formula	symmetry	functional	bulk modulus B [GPa]
Pd7Al3	C2/m	MEAM (force field)	171